Calculated properties

crystal & space group & theory & result \\
\hline
Li6CuO4 & P42/nmc & DFT-r2SCAN & CBM effective mass 13.00 m_e \\
C20H28N2O4 & P-1 & r2SCAN+rVV10 & elastic constant C11 29.1 GPa; elastic constant C12 19.5 GPa; elastic constant C13 16.3 GPa; elastic constant C22 31.3 GPa; elastic constant C23 13.5 GPa; elastic constant C33 22.7 GPa \\
Zn4AgPdLa2 & #38 & DFT-r2SCAN & number of electrons in occupied 5d states per La atom 2.8; band center ε_5d − EF of occupied La states -2.25 eV; number of electrons in occupied 4f states per La atom 0.2; band center ε_4f − EF of occupied La states -1.59 eV; number of electrons in occupied 4d states per Pd atom 9.4; band center ε_4d − EF of occupied Pd states -3.22 eV \\
IrSnGaS2 & #8 & DFT-r2SCAN & V/N 19.9 Å³ per atom \\